Simulation summary

crystal; space group; system; theory; remark; lowest principal value of the migration dipole tensor, P_saddle − ⟨P_ground⟩ with the ground state averaged over its orientations (positive when it dilates the lattice) [eV]; intermediate principal value of the saddle-point elastic dipole tensor relative to the orientation-averaged ground state (positive = expansive) [eV]; max. principal value of the migration dipole tensor, transition state minus orientational average of the ground state (> 0 for expansion) [eV]
GaAs (gallium(III) arsenide); -; interstitial germanium (Geᵢ) diffusion, path: the lowest for long-range travel, charge 0; r²SCAN; this method missed its lab check; -3.7; -0.7; -0.6
HfSiO4; I41/amd; Pt migration by the interstitial mechanism, path: the lowest for long-range travel along one line, charge 0; HSE06; not checked against measurements; -0.4; 0.8; 6.3